Task: estimate the RPBE result for Al10Cu4Ru (R-3m).
Answer: density of states within about 0.4 eV of the Fermi level 0.341 states/eV per atom

Task: estimate the AM05 result for AlMn2V (Fm-3m) (remark: doubtful).
Answer: density of states within about 0.4 eV of the Fermi level 0.884 states/eV per atom, spin polarisation near the Fermi level -51.98 % and largest spin moment on one atom 1.612 μB
Measurements on it find an ordered moment of 1.5 μB (L21, for Mn, 298 K, neutron powder diffraction).

Q: What does DFT (LDA) give for a Nb-on-Ta substitution (Nb_Ta) (next to 4 Mo, 5 Ta and 5 W) in MoTa2W2 (I4mm) (doped with 10% niobium and biaxially strained by +3% in the (001) plane)?
A: The density of states within about 0.4 eV of the Fermi level is 0.585 states/eV per atom.

Task: estimate the LAK result for a neutral H interstitial (H_i) in CSnTi2 MAX phase (32-atom host supercell).
Answer: density of states within about 0.4 eV of the Fermi level 0.419 states/eV per atom

Q: What does PBE+D3(BJ) give for MoS4Ta (P-6m2)?
A: The density of states within about 0.4 eV of the Fermi level is 0.330 states/eV per atom.

Q: What does DFT (PBE) give for Al substituting for Si (site 3 of 4) in HfTiSi4 (Amm2) (25% Al)?
A: The density of states within about 0.4 eV of the Fermi level is 0.313 states/eV per atom.

Task: estimate the DFT (PBEsol) result for GeIrLa (I41md).
Answer: density of states within about 0.4 eV of the Fermi level 0.671 states/eV per atom

Q: What does rev-vdW-DF2 give for GeIn2Te4 (R3m)?
A: The density of states within about 0.4 eV of the Fermi level is 0.312 states/eV per atom.